- ZrCoCu₂ (I4/mmm, #139), neutral boron interstitial (Bᵢ), 36-atom simulation cell, with respect to the elemental phases: r2SCAN defect formation energy 0.55 eV
- WMo2VTe8 (P-6m2), neutral V-on-Te antisite (site 1 of 4), 36-atom cell, from the pure elements: r2SCAN+rVV10 defect formation energy 2.75 eV
- Sn₂PtS₂Se₄ (P3m1, #156), neutral sulfur vacancy (VS) (next to 3 Sn), 36-atom simulation cell, with respect to the elemental phases: SCAN+rVV10 (remark: doubtful: it includes the strain energy of another functional's geometry) defect formation energy 1.76 eV
- CuAuSn (F-43m, #216), neutral gold on the copper site (AuCu), 24-atom simulation cell, with respect to the elemental phases: PBEsol defect formation energy 0.04 eV
- Sr2AgCu3Sb4 (P-4m2), neutral Sb vacancy (site 1 of 3), 30-atom cell, from the pure elements: HSE06 (remark: doubtful: it includes the strain energy of another functional's geometry) defect formation energy 0.47 eV
- KNaSmNbO₅ (P4/nmm, #129), neutral sodium on the potassium site (NaK), 36-atom simulation cell, with respect to the elemental phases: PET-OMat-S (machine-learned potential) defect formation energy 0.32 eV
- Sc₄InBiN₂ (P-6m2, #187), neutral scandium vacancy (VSc) (site 1 of 2), 32-atom simulation cell, with respect to the elemental phases: PBEsol (remark: doubtful) defect formation energy 2.67 eV
- Pd₄Ga₃Ge (R3, #146), neutral boron interstitial (Bᵢ), 32-atom simulation cell, with respect to the elemental phases: PBEsol defect formation energy 2.82 eV
- Zr5Sb3Se (P63/mcm), neutral Se interstitial, 36-atom cell, from the pure elements: LDA (remark: doubtful: it includes the strain energy of another functional's geometry) defect formation energy 1.98 eV
- TiNbMo₂Al₁₂ (I4/mmm, #139), neutral nitrogen interstitial (Nᵢ), 32-atom simulation cell, with respect to the elemental phases: PET-OMat-S (machine-learned potential) defect formation energy 0.30 eV
- SnSi₃C₂Ge₂ (P3m1, #156), neutral carbon vacancy (VC) (next to 3 Si and 1 Sn), 32-atom simulation cell, with respect to the elemental phases: SevenNet-0 (machine-learned potential) defect formation energy -0.04 eV
- Hf2ZrTiS8 (P3m1), neutral Hf vacancy (site 1 of 2), 36-atom cell, from the pure elements: r2SCAN-L (remark: doubtful: it includes the strain energy of another functional's geometry) defect formation energy 7.64 eV